First-principles data

1. thiospinel CuTi2S4: DFT (r2SCAN) net magnetization 0.11 μB per atom
2. triclinic Ca3V12O29(BO3) [No. 1]: hybrid DFT (HSE06) (remark: the magnetic order is undecided) largest atom-resolved magnetic moment 1.44 μ_B, energy of the lowest non-ferromagnetic order relative to the ferromagnetic state 1 meV per magnetic atom
3. hexagonal lithium cadmium borate: DFT (r2SCAN) net magnetization 0.00 μB per atom
4. UCoGa5 [P4/mmm], (112) surface: DFT (r2SCAN) surface energy σ 1.42 J/m^2
5. I-copper(I) tetrathiomolybdate [No. 121]: hybrid DFT (HSE06) theoretical band gap 1.89 eV
6. monoclinic BaCaZnGa2GeO8 [No. 7]: hybrid DFT (HSE06) theoretical band gap 4.73 eV
7. Zn2OH(OH) [Cmc21], (010) surface: DFT (r2SCAN) ionisation energy 6.94 eV
8. monoclinic Cu2ZrSiS5 [No. 5]: DFT (r2SCAN) V/N 20.7 Å3/atom
9. triclinic lithium zinc iodide LiZnI3 [No. 1]: r2SCAN+rVV10 theoretical band gap 2.76 eV
10. tetragonal FeGa(AsO4)2 [No. 82]: r2SCAN+U V/N 16.9 Å3/atom
11. trigonal rubidium lithium magnesium iodide RbLiMg2I6 [No. 162]: r2SCAN+rVV10 modulus of rigidity 8 GPa, Young's modulus E 19 GPa
12. monoclinic CsB4C2N3 [No. 15]: DFT (r2SCAN) ρ_calc 2.61 g/cm^3, energy relative to competing phases -46 meV atom⁻¹
13. rhombohedral magnesium nickel oxide MgNi2O3 [No. 160]: r2SCAN+U E_form -1.81 eV per atom
14. orthorhombic potassium barium antimonide KBa4Sb3 [No. 62]: r2SCAN+rVV10 ρ_calc 4.76 g/cm^3, E_coh per atom 3.44 eV per atom
15. orthorhombic lead tin oxide Pb3Sn7O20 [No. 65]: DFT (r2SCAN) (remark: no self-trapped carrier was found) self-trapping energy of the electron polaron 0.00 eV
16. cubic magnesium orthovanadate (Mg3V2O8) [No. 212]: r2SCAN+U bulk modulus B 116 GPa
17. tetragonal intermetallic Mn7Pd9 [No. 139]: DFT (r2SCAN) E_form -0.52 eV per atom
18. trigonal InSiAsO6 [No. 163]: hybrid DFT (HSE06) E_form -1.92 eV per atom
19. Zr4Ta9C11 [P-1]: DFT (r2SCAN) modulus of rigidity 174 GPa, Young's modulus E 425 GPa
20. orthorhombic tungsten molybdenum gold silicide W2MoAu2Si5 [No. 59]: DFT (r2SCAN) E_form -0.24 eV per atom
21. monoclinic magnesium cadmium beryllium telluride MgCdBe2Te4 [No. 7]: DFT (r2SCAN) net magnetization 0.00 μB per atom
22. tetragonal KZnSiO2(BO3) [No. 82], non-spin-polarized: DFT (r2SCAN) E_form -2.36 eV per atom
23. CuHg2GaS4 [I-4]: hybrid DFT (HSE06) theoretical band gap 0.98 eV
24. LiNd3CuHf(SO4)4(TeO3)4 [P1]: r2SCAN+U bulk modulus B 52 GPa